* initially bare Mo(100), after adsorbing 2.5 F per nm², 0.79 nm² cell: RPBE//r2SCAN+rVV10 (remark: a rebuilt layer, which a real surface needn't reach; r2SCAN+rVV10 missed its lab check on level shifts; r2SCAN+rVV10's magnetism here may be an artefact) WF 4.17 eV, work function change relative to the unmodified surface 0.27 eV
* amorphous Ta2O5 film surface with an areal OH density of 4.7/nm², reaction OH* + BuPO3H2 → O2P(OH)Bu* + H2O (BuPO3H2 = butylphosphonic acid), cell footprint 1.27 nm², gas pressure set to 10 Pa: transition-state theory on r2SCAN+rVV10 (remark: not checked against measurements; one patch of a glass that a learned potential made; the slab has a lower form; with estimated vibrations) Ea,des of the gaseous product at 250 °C (Arrhenius) 1.26 eV, log10(ν_des / s⁻¹) of the gaseous product at 250 °C 16.2, 250 °C desorption rate constant of the gaseous product, as log10(k/s⁻¹) 4.1
* hexagonal lanthanum(III) oxide in P-3m1, point defect Re_La, μi = μi(pure element) for every species: r2SCAN with HSE06 band edges (remark: not checked against measurements) E_form (EF at midgap) 6.84 eV, energetically most favorable charge state, Fermi level halfway between VBM and CBM 2 e
* hydroxylated m-HfO2(-111) with 2.3 terminal and 2.3 bridging OH groups per nm², loss peak (mostly the O-H stretch of hydrogen-bonded OH bonded to two Hf) in the infrared difference spectrum (after less before, reacting groups only, field normal to the surface, 20 cm-1 line width) of the step O-H* + MoO2Cl2 → O-MoO2Cl* + HCl, 1.3 nm² surface cell: r2SCAN+rVV10 (remark: not checked against measurements; the product may have lower forms) IR int. loss (normalized per cell, height-matched single line) 75 km/mol
* bare WC(0001), ending in W, reaction Ru(EtCp)2 → C14H17Ru* + H* (by C-H scission; Ru(EtCp)2 = bis(ethylcyclopentadienyl)ruthenium) at a full inhibitor layer of aniline (bound by aniline → C6H6N* + ½ H2; 3.4 per nm²), surface cell area 0.88 nm²: r2SCAN+rVV10 (remark: an unconfirmed saddle; other bonds change too) transition-state C–H distance (reacting atoms) 1.59 Å, transition-state H–W distance (reacting atoms) 1.85 Å, transition-state C–W distance (reacting atoms) 2.50 Å
* the reaction SiCH3* + H* → CH4* + Si* on Si-terminated IrSi(011) (axes b < a < c): rev-vdW-DF2 (remark: this method missed its lab check) activation barrier with respect to the separately adsorbed reactants 1.82 eV
* adsorbate-free Ta(110) surface, ordered monolayer of the carboxylic acid C5H10O2 (R-COOH → RCOO* + ½ H2, R = butyl): rev-vdW-DF2 (remark: this kind of calculation missed its lab check; at one density or more, a carboxylate has bent over, and binds through its carbon too) molecular areal density of lowest energy per molecule (candidates 3.72, 4.35 and 5.21) 4.35 molecules/nm²
* the aqueous cleavage of the Si-C bond of Si(OH)3-CH(SiH3)2 (a cluster model of SiC or SiCO) by acid hydrolysis with H3O⁺, 3 further explicit waters, etchant at 1 mol/L, dissociative path: ωB97M-V/C-PCM//B3LYP-D4 (remark: this method missed its lab check; probably too high, as the hydronium must stay beside the bond) ΔG‡(25 °C, largest rise from reactants or any earlier minimum) 173.9 kJ/mol, log10 of the Eyring rate constant per bond (s⁻¹) at 25 °C and 1 M etchant -17.7
* clean monoclinic WO3(001), ordered monolayer of the sulfonic acid C4H10O3S (R-SO3H → RSO3* + H*, R = butyl, H* on a surface anion), molecules packed at 3.69 per nm², 2 to a cell: rev-vdW-DF2 (remark: this kind of calculation missed its lab check; such tilts were far too large; protons moved, so the layer isn't quite the equation's product) average chain tilt angle with respect to the surface normal 41 deg
* RuSi(110) (CsCl type, Ru/Si-terminated): cyclo[CH(SiI)CHCHCHCH]* → cyclo[CH(Si)CHCHCHCH]* + I*: r2SCAN+rVV10//rev-vdW-DF2 (remark: the same calculation in rev-vdW-DF2 missed its lab check; close to its periodic image, so may depend on the cell's size; the barrier may be far too high, as the path may not begin at the reactant's lowest pose; DFT didn't follow the whole path) activation energy (Ea) relative to the adsorbed reactant state 0.46 eV
* gas-phase reaction MnCl(CO)5 → MnCl(CO)4 + CO: ωB97M(2)//PBE0-D3(BJ) (remark: this method missed its lab check) bond dissociation enthalpy, ΔH_298 130.8 kJ/mol
* (101) surface of α-cristobalite SiO2 with a single-silanol density of 4.9 nm⁻², O atom (in HHfI2O; bonded to H and Hf; accepting an H bond from O) of the adsorbed product of the step O-HfI3* + H2O → O-HfI2(OH)* + HI (earlier: HfI4 binds at O-H and loses I as HI), areal coverage of 0.61 per square nanometer: HSE06 ΔSCF on r2SCAN+rVV10 geometries (remark: its lab check passed, but had no case like this; the product may have lower forms) binding energy Eb of the oxygen 1s level with respect to the vacuum level of the surface without adsorbates (calibrated to one measured line) 537.85 eV, oxygen 1s core-electron binding energy shift (ΔCEBE) from the same level in the substrate -0.10 eV
* second transition state in the aqueous cleavage of the Si-Si bond of SiH2(SiH3)-SiH3 (a cluster model of silicon) by HF2⁻ with NH4⁺, 3 further explicit waters, etchant at 1 mol/L, its parts already together, associative path; at this point: Si-Si breaks and H transfer: ωB97M-V/SMD//B3LYP-D4 Wiberg index of the scissile Si–Si bond to the leaving group 0.67, IAO partial charge of the central Si 0.59 e, IAO partial charge of the leaving silicon atom 0.06 e
* RuCp2 adsorbed on Si(100)-(2×1), with one OH and one H on each dimer, and every OH on the same side of the row, coverage 0.85 per nm², intact: ωB97M-V//r2SCAN+rVV10 (remark: not checked against measurements) binding energy to the surface (negative if bound) -0.89 eV
* gaseous SnMe2(OH), name: hydroxodimethyltin: ωB97X-D3(BJ) highest Hirshfeld spin population among the methyl ligands 0.13, Hirshfeld fragment spin population ρ_spin of the hydroxo ligand 0.09
* amorphous Ga-Zn oxide (Ga:Zn = 1:5), Zn atom (bonded to 4 O; 3.24 Å from the defect) at interstitial H (charge +1; as a hydroxyl; nearest metals Zn at 2.3 Å, Zn at 2.4 Å, Zn at 2.5 Å, Zn at 2.7 Å and Zn at 3.0 Å): LAK on r2SCAN geometries (remark: such values missed their lab check; a learned potential made the glass) ⁶⁷Zn quadrupole coupling C_Q (eQV_zz/h) 18.5 MHz